- H-saturated Si(111) (one H per top Si) after 7.8 nm⁻² of exchange, F replacing H, one impact of a neutral 50 eV Ar atom, perpendicular incidence, path 1.72 Å from F lying 1.6 Å above the top and 1.72 Å from Si lying at the top itself, slab temperature 0 K: r2SCAN (remark: not checked against measurements; the slab is thin for this impact; one trajectory, not a mean) permanent energy change from the Ar impact (relaxed slab with the Ar and any ejected species at rest, vs. untouched slab and free projectile) 17.33 eV